First-principles data

Calculations on CuZnGaS₃ [Cm, monoclinic] with hybrid DFT (HSE06) yield an atomic volume of 19.3 Å³/atom.

With MACE-MPA-0 (machine-learned potential), we obtain for neutral Cu on the Rh site (Cu_Rh) in Rh₂Cu [P-3m1, trigonal] (27-atom cell, Rh-rich growth conditions) a defect formation enthalpy ΔHf of -0.19 eV.

Calculations on Fe substituting for Ga (site 1 of 6) in InGa6P3As4 [R3m] (1 in 18) with hybrid DFT (HSE06) yield a calculated energy of the lowest unoccupied state relative to the highest occupied state of 0.870 eV, a M_tot per cell of 5 μB and a largest local spin magnetic moment μ_spin of 3.824 μB.

With HISS, we obtain for CoCu [R-3m, rhombohedral] a calculated Eg of 0.00 eV.